Relaxed structures from a DFT study of a Si vacancy near the interface of Si3N4 on Si(111)

They can include metastable forms and reference structures, such as a clean host or a free molecule. Learned potentials proposed many of the starting structures, and made any amorphous part.

A periodic cell (H50N166Si343), relaxed in HSE06:
559
Lattice="11.5491 13.3358 0 -11.5491 13.3358 0 -0.9832 0.6514 26.3475" pbc="T T T"
Si -4.125 19.831 0.439
Si 1.612 3.386 0.493
Si -4.113 6.507 0.457
Si -0.401 6.685 0.467
Si 1.606 16.729 0.487
Si -0.418 20.016 0.468
Si 3.611 6.921 0.554
Si 3.606 20.266 0.579
Si -5.859 10.214 0.716
Si 1.783 10.183 0.653
Si 5.689 10.202 0.709
Si -0.326 13.654 0.72
Si 11.229 13.652 0.732
Si -6.271 16.933 0.684
Si 5.284 16.939 0.71
Si 1.779 23.518 0.659
Si -8.056 13.525 0.756
Si 3.491 13.529 0.772
Si -2.225 10.24 0.927
Si -2.229 23.572 0.931
Si -2.199 3.388 1
Si -2.206 16.718 0.988
Si -4.066 13.527 1.141
Si 1.647 5.685 1.187
Si 7.491 13.523 1.152
Si 1.636 19.028 1.19
Si -0.23 9.001 1.26
Si -0.234 22.334 1.265
Si 7.477 8.847 1.388
Si -4.072 8.858 1.393
Si 3.687 9.099 1.448
Si -7.864 9.115 1.472
Si -9.967 12.401 1.496
Si 1.575 12.401 1.488
Si 5.469 12.405 1.542
Si -6.108 19.093 1.519
Si 5.446 19.104 1.531
Si -2.218 5.668 1.594
Si -6.084 12.411 1.558
Si -8.058 15.72 1.565
Si 3.486 15.728 1.567
Si -4.289 15.818 1.61
Si 7.269 15.817 1.613
Si -2.234 18.994 1.595
Si -0.218 2.413 1.724
Si -0.224 15.752 1.713
Si -2.118 12.432 1.792
Si 9.437 12.425 1.804
Si 1.671 5.697 3.675
Si -0.226 9.026 3.715
Si 1.663 19.044 3.679
Si -0.224 22.363 3.725
Si -4.105 8.999 3.796
Si 7.45 8.988 3.792
Si -7.914 9.091 3.846
Si 3.637 9.062 3.81
Si -2.198 5.726 3.932
Si -9.913 12.411 3.876
Si -6.068 12.43 3.905
Si 1.63 12.408 3.861
Si 5.488 12.419 3.885
Si -7.99 15.733 3.917
Si 3.556 15.739 3.914
Si -6.04 19.088 3.89
Si -2.217 19.051 3.947
Si 5.511 19.1 3.897
Si -0.237 2.391 4.038
Si -0.247 15.732 4.026
Si -4.171 15.766 3.956
Si 7.393 15.768 3.952
Si -2.126 12.407 4.077
Si 9.431 12.402 4.086
Si 1.693 7.917 4.532
Si 3.57 4.626 4.647
Si -2.153 7.966 4.617
Si -4.128 11.267 4.609
Si 3.574 11.282 4.608
Si 7.426 11.258 4.601
Si 3.565 17.971 4.638
Si -2.148 21.295 4.623
Si 1.695 21.262 4.552
Si -0.234 4.642 4.658
Si -6.026 7.974 4.687
Si 5.525 7.963 4.675
Si -0.217 11.224 4.682
Si -7.975 11.315 4.675
Si -6.069 14.64 4.741
Si 1.67 14.606 4.745
Si 5.488 14.636 4.709
Si -0.24 17.98 4.663
Si 7.42 17.975 4.724
Si -0.211 24.561 4.7
Si -9.868 14.603 4.768
Si -2.22 14.655 4.757
Si 9.338 14.652 4.762
Si -4.152 17.962 4.758
Si 1.689 7.925 6.925
Si 1.694 21.277 6.95
Si -0.268 4.63 7.024
Si -6.04 7.982 7.041
Si -2.18 7.963 6.98
Si 5.514 7.968 7.028
Si -4.142 11.305 6.988
Si -0.237 11.287 7.023
Si 3.592 11.289 6.953
Si 7.415 11.292 6.977
Si -7.959 11.357 7.043
Si -7.965 17.945 7.043
Si -0.268 17.963 7.033
Si 3.582 17.955 7.026
Si -2.169 21.292 6.987
Si -0.23 24.63 7.046
Si -4.106 4.631 7.07
Si -9.864 14.631 7.122
Si -6.048 14.649 7.104
Si -2.218 14.636 7.109
Si 1.676 14.623 7.091
Si 5.514 14.638 7.06
Si 9.346 14.633 7.113
Si -4.15 17.947 7.122
Si -0.246 6.852 7.749
Si -2.201 10.196 7.713
Si 1.69 10.159 7.713
Si -2.194 23.527 7.724
Si 3.6 6.827 7.798
Si -4.116 6.861 7.795
Si -6.053 10.216 7.822
Si 5.501 10.2 7.798
Si -0.263 13.528 7.844
Si 3.612 13.485 7.798
Si -4.11 20.193 7.793
Si -0.233 20.185 7.771
Si 3.602 20.164 7.81
Si 1.697 23.516 7.752
Si -2.186 3.511 7.891
Si 1.641 3.536 7.853
Si -11.801 13.537 7.878
Si -4.147 13.512 7.898
Si 7.411 13.504 7.872
Si -2.202 16.849 7.891
Si 1.649 16.863 7.855
Si 5.528 16.864 7.864
Si -7.936 13.565 7.961
Si -6.07 16.838 7.981
Si -2.205 10.203 10.036
Si 1.691 10.194 10.036
Si -2.189 23.542 10.049
Si -4.141 6.848 10.142
Si -0.259 6.859 10.091
Si 3.638 13.477 10.132
Si -4.117 20.193 10.134
Si -0.232 20.174 10.121
Si 1.699 23.554 10.078
Si 1.598 3.578 10.221
Si 3.617 6.803 10.162
Si -6.06 10.226 10.184
Si 5.502 10.201 10.163
Si -0.252 13.564 10.216
Si 1.641 16.867 10.233
Si 3.622 20.138 10.179
Si -2.199 3.488 10.279
Si -4.152 13.512 10.299
Si 7.409 13.499 10.267
Si -11.782 13.588 10.259
Si -2.227 16.82 10.271
Si 5.565 16.861 10.251
Si -7.927 13.632 10.359
Si -6.06 16.831 10.424
Si -0.258 9.108 10.711
Si -0.241 22.438 10.728
Si -7.986 9.042 10.85
Si 3.563 9.039 10.83
Si -4.106 9.086 10.839
Si 3.611 15.708 10.836
Si -4.093 22.421 10.846
Si -2.199 5.758 10.875
Si -9.833 12.435 10.947
Si -2.174 12.385 10.888
Si 1.702 12.408 10.872
Si 9.39 12.396 10.897
Si -2.19 19.088 10.881
Si 1.647 5.808 10.986
Si 1.682 19.103 11.018
Si 5.484 12.374 11.113
Si -0.283 15.788 11.124
Si -5.985 19.094 11.079
Si 5.547 19.075 11.111
Si -0.263 2.477 11.191
Si -6.067 12.389 11.178
Si 7.444 15.699 11.173
Si -4.105 15.691 11.259
Si -8.119 15.896 11.254
Si -0.273 9.081 12.999
N -8.543 16.196 12.966
Si -0.239 22.499 13.013
Si 3.484 9.043 13.143
Si 3.635 15.697 13.134
Si -2.192 5.783 13.194
Si -4.122 9.023 13.153
Si -2.136 12.326 13.208
Si 9.417 12.365 13.218
Si 1.701 12.45 13.207
Si -2.2 19.159 13.201
Si -4.158 22.391 13.165
Si 3.475 22.394 13.161
Si -9.735 12.637 13.286
Si 1.733 5.834 13.366
Si 1.765 19.147 13.408
H -6.989 14.962 13.547
Si -6.011 18.97 13.484
Si -6.036 12.188 13.603
Si 5.43 12.323 13.55
Si 7.506 15.653 13.647
Si -0.267 15.895 13.559
Si 5.591 19.078 13.557
Si -0.179 2.588 13.67
Si -4.017 15.602 13.763
Si -2.159 8.012 13.872
Si -0.164 11.25 13.884
Si -8.044 17.671 13.883
Si -2.154 21.42 13.877
Si -0.103 24.707 13.898
Si 5.413 8.027 13.992
Si -6.112 8.096 14.005
Si -4.002 11.151 14.042
Si 7.477 11.236 14.016
Si 1.705 14.7 14.027
Si -9.521 15.036 13.993
Si 1.536 8.074 14.069
Si 3.646 17.824 14.093
Si 1.53 21.409 14.08
Si -0.258 5.034 14.219
Si -8.121 11.132 14.196
Si 3.42 11.119 14.165
Si -0.263 18.368 14.211
Si -3.917 4.66 14.343
Si -1.961 14.372 14.308
Si 9.598 14.416 14.324
Si 5.354 14.554 14.342
Si -3.935 17.976 14.338
Si -5.99 14.355 14.438
H -3.804 10.962 15.513
H 7.644 11.047 15.489
N -8.009 17.148 15.511
N -1.86 8.211 15.59
N -6.155 8.7 15.627
N 5.395 8.676 15.602
N 0.184 11.212 15.622
N -1.864 21.568 15.599
N 0.159 24.56 15.632
N 1.986 14.783 15.736
N 3.548 17.217 15.695
N -0.537 5.871 15.831
N 1.049 8.426 15.794
N -8.538 10.449 15.822
N 3.025 10.448 15.804
H 7.118 15.479 15.805
N -0.57 19.201 15.824
N 1.039 21.765 15.802
H -2.171 9.108 15.947
N -1.662 13.544 15.871
N 9.874 13.584 15.875
N -3.453 4.805 16.036
N -6.791 14.421 16.049
N -3.51 18.183 16.039
H -2.15 22.468 15.97
N 4.809 14.571 16.068
Si -8.203 15.477 16.055
H -5.4 8.359 16.215
H 6.165 8.355 16.182
Si -0.415 7.615 16.312
Si 1.357 10.095 16.319
Si 3.37 15.578 16.309
Si -0.423 20.95 16.316
Si 1.334 23.445 16.322
H 1.568 14.108 16.377
H -3.611 15.338 16.413
Si -1.834 5.016 16.646
Si -7.237 9.571 16.635
Si 4.327 9.566 16.609
H -0.391 16.482 16.583
Si -1.878 18.357 16.636
H -0.278 3.238 16.734
Si -0.532 12.372 16.669
N -4.541 15.633 16.678
Si -0.54 25.751 16.674
N 7.176 15.584 16.816
N -1.345 16.716 16.825
N -1.267 3.398 16.863
Si -7.612 17.641 17.142
N -4.467 13.007 17.246
Si -2.731 13.276 17.208
Si 8.792 13.353 17.209
Si -4.514 17.286 17.221
N 7.067 13.007 17.274
Si -5.613 14.465 17.337
Si 7.114 17.276 17.267
Si 4.04 17.729 17.285
Si 5.968 14.485 17.381
H 3.239 7.63 17.469
H -3.352 7.904 17.537
N -6.022 17.868 17.459
N 5.643 17.952 17.514
H 3.242 20.964 17.52
H -3.351 21.232 17.535
H 1.922 5.441 17.598
H -8.011 12.44 17.601
H 3.535 12.416 17.58
N -6.31 10.564 17.686
N 5.245 10.557 17.67
N -1.823 11.872 17.689
N 0.685 13.047 17.736
N -10.821 13.06 17.685
N -8.378 16.087 17.696
H 2.009 18.764 17.679
N -1.839 25.249 17.682
N 3.672 8.499 17.764
N 3.673 21.84 17.8
N 3.282 16.206 17.892
N 2.87 5.436 17.953
N -0.697 8.159 18.041
N 1.009 10.396 18.019
Si -4.921 11.506 18.033
Si 6.634 11.5 18.038
H -10.983 13.999 18.023
N 2.947 18.86 18.046
N 0.989 23.746 18.021
N -0.696 21.486 18.05
N -1.981 5.822 18.161
H 0.347 13.886 18.197
N -1.991 19.15 18.159
Si -1.906 2.715 18.292
Si -1.926 16.061 18.285
Si -2.266 7.448 18.396
N -2.202 14.382 18.403
N 9.387 14.379 18.441
Si -2.266 20.779 18.397
N -3.684 10.364 18.535
N 7.872 10.36 18.53
N -8.309 12.144 18.523
N 3.242 12.137 18.509
N -3.372 3.618 18.648
N -3.411 16.95 18.599
Si -9.976 11.94 18.699
Si 1.58 11.921 18.715
H -1.521 5.371 18.942
H -1.498 18.707 18.924
Si 0.101 9.334 19.035
N -6.452 14.754 18.959
N 5.145 14.758 19.019
Si 0.097 22.675 19.04
H 0.137 16.843 19.139
Si -2.286 24.549 19.144
H 0.151 3.517 19.17
Si 4.473 11.134 19.169
Si -7.075 11.153 19.187
Si -2.289 11.2 19.159
Si -7.102 8.379 19.308
Si 4.443 8.362 19.272
Si -7.853 15.849 19.311
N -0.601 2.897 19.435
N -5.411 8.11 19.377
N -0.621 16.237 19.418
N -5.414 21.447 19.356
N -5.645 12.079 19.469
N 5.898 12.052 19.482
H -4.249 14.404 19.507
H 7.334 14.405 19.548
Si 3.783 15.891 19.455
Si 3.052 5.541 19.662
Si -4.198 9.252 19.677
Si -4.195 22.584 19.671
Si 3.088 18.91 19.755
Si -2.89 14.005 19.924
Si 8.696 13.998 19.947
H -9.93 14.939 19.909
H 1.682 15.006 19.932
N -3.065 7.783 19.996
N -1.189 10.144 20.014
N -3.073 21.106 19.991
N -1.196 23.482 20.011
N 3.692 7.088 20.075
Si -5.983 13.596 20.141
Si -3.782 17.51 20.142
Si -3.755 4.173 20.183
N 4.132 9.788 20.248
Si 5.593 13.57 20.171
N -7.519 17.457 20.169
N -4.974 18.744 20.243
N 3.715 20.46 20.157
N -4.932 5.415 20.307
N 1.195 8.986 20.346
N -7.407 9.812 20.273
N -2.946 12.332 20.312
N 8.603 12.322 20.318
N 4.075 17.494 20.279
N -10.044 11.958 20.435
N 1.524 11.951 20.446
N -9.137 15.306 20.427
N 1.195 22.333 20.352
N 1.52 6.086 20.5
Si -4.708 7.015 20.48
N 2.464 15.316 20.5
N 1.535 19.441 20.542
Si -4.723 20.338 20.452
Si 2.213 7.66 20.8
H -2.46 7.889 20.815
Si 2.211 21.022 20.838
H -2.475 21.21 20.816
N -2.261 4.518 20.94
N -2.292 17.86 20.916
Si -1.174 3.151 21.008
Si -1.194 16.5 20.994
N -2.404 15.161 21.124
N -4.341 9.936 21.212
N 7.212 9.924 21.209
N -7.178 12.939 21.239
N 9.174 15.148 21.159
N -4.801 16.573 21.195
N 6.776 16.568 21.235
Si -6.085 17.729 21.156
Si 5.515 17.748 21.232
N 4.384 12.944 21.268
Si 1.374 10.467 21.367
Si 1.361 23.819 21.368
N -4.995 14.001 21.539
Si -8.783 12.506 21.598
Si 2.784 12.493 21.624
N 6.581 13.981 21.569
Si -3.799 11.544 21.71
Si 7.746 11.537 21.709
N 0.339 3.902 21.782
Si -1.324 10.089 21.788
N 0.311 17.253 21.771
Si -1.333 23.426 21.786
Si 0.668 5.564 21.882
Si 0.656 18.909 21.9
Si 3.779 9.624 22.015
Si -7.781 9.65 22.037
Si -3.96 15.307 21.951
Si 7.616 15.292 21.974
N -5.018 20.675 22.124
N -5.012 7.359 22.151
Si -9.483 15.309 22.164
Si 2.097 15.286 22.211
N 2.747 8.229 22.347
N -8.809 10.938 22.332
N 2.755 10.911 22.33
N 2.726 21.597 22.386
Si -2.112 5.034 22.528
N -0.829 6.198 22.522
Si -4.945 8.982 22.545
N 0.162 10.425 22.517
Si -6.062 13.138 22.544
Si -2.13 18.367 22.509
N -0.85 19.536 22.523
Si -4.936 22.297 22.535
N 0.151 23.76 22.52
N -2.417 11.16 22.594
Si 5.501 13.131 22.574
N -2.425 24.493 22.6
N -9.126 13.691 22.726
N -1.93 8.691 22.758
N 2.441 13.666 22.772
N -6.382 18.309 22.819
N -1.94 22.025 22.756
N 5.201 18.32 22.879
N 5.087 9.535 23.05
N -5.008 11.903 22.992
N 6.536 11.878 23.001
H 2.619 5.488 23.061
N -6.465 9.564 23.064
H 2.593 18.813 23.11
N -10.943 15.259 23.183
N 0.619 15.263 23.182
N -8.226 16.035 23.214
N -3.481 5.513 23.327
N 1.698 5.876 23.254
N 3.349 16.023 23.254
N -3.502 18.83 23.311
N 1.675 19.218 23.284
N -1.591 3.612 23.405
Si -5.079 6.113 23.395
N -1.608 16.933 23.379
Si -5.103 19.426 23.36
Si 0.107 3.526 23.488
Si 0.092 16.859 23.475
N -3.748 15.24 23.649
Si -1.055 7.468 23.651
N 7.818 15.24 23.672
Si -1.075 20.803 23.656
Si 1.983 7.532 23.754
Si -2.636 9.918 23.786
Si 1.965 20.875 23.78
Si -2.644 23.25 23.788
N -6.595 13.909 23.983
N 4.976 13.902 24.016
Si -8.26 14.421 23.994
Si 3.311 14.408 24.033
Si -7.165 17.188 23.972
Si 4.407 17.186 24.01
N 0.439 8.199 24.123
N -4.257 9.545 24.074
Si 5.947 10.639 24.06
Si -5.595 10.669 24.066
N 0.416 21.534 24.138
N -4.261 22.856 24.072
Si 0.198 9.934 24.175
Si 0.184 23.27 24.18
Si -5.204 14.862 24.541
Si -2.415 2.67 24.59
Si 6.368 14.861 24.566
Si -2.432 16 24.573
N -1.371 10.154 24.905
Si -10.954 15.049 24.89
Si 0.595 15.057 24.893
N -5.96 16.32 24.851
N 5.609 16.316 24.888
N -1.383 23.49 24.91
Si -3.183 5.703 25.008
H 3.909 7.947 24.957
H -9.531 11.182 24.968
H 2.032 11.175 24.969
Si -3.208 19.03 24.993
H 3.887 21.318 24.975
N -1.853 6.872 25.133
N -4.831 19.773 25.134
N -1.88 20.202 25.133
N 0.639 3.49 25.16
N -4.804 6.454 25.158
N 2.963 7.643 25.158
H 4.959 12.24 25.21
H -6.606 12.26 25.215
N 0.623 16.833 25.152
H -5.283 16.993 25.203
H 6.291 16.989 25.231
N 2.95 20.988 25.182
N 1.134 10.822 25.268
H -1.407 11.077 25.317
N -1.196 14.81 25.34
H -8.191 18.892 25.305
H 3.384 18.905 25.324
N 1.126 24.153 25.273
H -1.423 24.416 25.316
N -1.187 1.473 25.354
N 5.067 11.238 25.372
N -6.474 11.263 25.381
N -9.379 14.329 25.365
N 2.167 14.337 25.383
N -7.672 18.025 25.37
N 3.887 18.029 25.396
N -2.998 4.037 25.6
H -3.898 13.332 25.599
H 7.678 13.328 25.616
N -3.012 17.366 25.586
H -3.395 11.273 25.835
H 8.148 11.272 25.84
N -4.494 14.108 25.852
N 7.082 14.105 25.871
